Computed values

An O atom (bonded to 2 Ga and 1 Zn; 3.70 Å from the defect) at interstitial H (charge +1; as a hydroxyl; nearest metals Ga at 2.4 Å, Ga at 2.4 Å, Zn at 2.6 Å, Zn at 2.7 Å and In at 2.8 Å) in non-crystalline In–Ga–Zn oxide with [In]:[Ga]:[Zn] = 1:2:1 was studied in DFT-r2SCAN (remark: such values missed their lab check; a learned potential made the glass), where its quadrupole coupling C_Q of ¹⁷O equals 5.61 MHz and its field-gradient asymmetry η equals 0.55.
La on Hf's site in HfZrO4 (space group Pc) (net spin 2 μB at charge +1 and 1 μB at charge 0) was studied in HISS (remark: the same atoms are lower as another defect; the host itself traps this carrier about as well; this method missed its lab check), where its transition level above valence band (+1/0) equals 1.07 eV and its transition level below conduction band (+1/0) equals 5.43 eV.
An In atom (bonded to 4 O; to 6 O without the defect; 3.30 Å from the defect) at interstitial H (charge -1; as a hydroxyl; nearest metals Ga at 2.5 Å, In at 2.6 Å, Ga at 2.8 Å, In at 2.9 Å and Ga at 2.9 Å) in amorphous In-Ga-O with In:Ga = 1:2 was studied in LAK on r2SCAN geometries (remark: such values missed their lab check, which had only other elements; a learned potential made the glass; metals trap two of the electrons, and in HSE06 such forms are almost never as stable as charge +1; includes a lasting rearrangement of the glass), where its quadrupole coupling C_Q of ¹¹⁵In equals -333 MHz.
Hf_B in c-BAs (charge state -1, off-site Hf (interstitial–vacancy-like), free-carrier scattering neglected, defect concentration 1×10²⁰ cm⁻³) was studied in HSE06 (partly with r2SCAN force constants) + T-matrix and Boltzmann transport (remark: the same calculation in r2SCAN missed its lab check on dopants that give free carriers; rough, as its electronic state depends on the k-points; rough, as a distortion around the defect is nearly unstable), where its mean phonon-defect scattering rate from the mass change alone (1.5 THz) equals 1.6 ns⁻¹, its mean phonon-defect scattering rate from the mass change alone (2 THz) equals 7.8 ns⁻¹, its mean phonon-defect scattering rate from the mass change alone (3 THz) equals 200 ns⁻¹, its mean phonon-defect scattering rate from the mass change alone (4 THz) equals 100 ns⁻¹, its mean phonon-defect scattering rate from the mass change alone (6 THz) equals 41 ns⁻¹ and its mean phonon-defect scattering rate from the mass change alone (8 THz) equals 67 ns⁻¹.